Formula, Space group, Theory, Remark, Result
FeIrAs4, "P2/m, monoclinic", DFT-r2SCAN, "metallic, and in good metals electrons carry most of the heat", B/G 1.38; vl 5.60 km s⁻¹; speed of sound (transverse waves) 3.40 km s⁻¹; Debye velocity 3.76 km s⁻¹; T_Debye 440 K; glass limit of κ_lat 1.1 W/(m K)
Tb2RuB6, "Pbam, orthorhombic", DFT-r2SCAN, -, bulk modulus B 207 GPa
Y2RuGa2, C2/m, DFT-r2SCAN, -, real permittivity ε′ at 633 nm -2.3; imaginary part of the dielectric constant at a wavelength of 633 nm 16
Mg3Zn4Al2, "C2/m, monoclinic", DFT-r2SCAN, -, DOS(EF) 0.33 per eV per atom
Rb3LaBi2S6, "C2/m, monoclinic", r²SCAN+rVV10, -, EFG Vzz (La) 6.50 ×10²¹ V/m²; La-site field-gradient asymmetry parameter 0.02; absolute value of eQV_zz/h at the lanthanum nucleus 32.4 MHz; highest-frequency La NQR line 6.94 MHz; EFG Vzz (Bi) -1.04 ×10²¹ V/m²; Bi-site field-gradient asymmetry parameter 0.08
HfTaAl6, P4/mmm, DFT-r2SCAN, -, EFG Vzz (Hf) -9.97 ×10²¹ V/m²; Hf-site field-gradient asymmetry parameter 0.00; absolute value of eQV_zz/h at the hafnium nucleus 813 MHz; highest-frequency Hf NQR line 174 MHz; EFG Vzz (Ta) -23.5 ×10²¹ V/m²; Ta-site field-gradient asymmetry parameter 0.00
Y4Bi2AsS, "P2/m, monoclinic", r²SCAN+rVV10, -, R(450 nm) 38 %; R(550 nm) 34 %; R(633 nm) 33 %; R(650 nm) 33 %
BaPtAl2, R-3m, DFT-r2SCAN, -, absorption cross section per unit volume of a small sphere in water from 400 to 700 nm 30 μm²/μm³; absorption cross section per unit volume of a small sphere in water from 700 to 1350 nm 6.8 μm²/μm³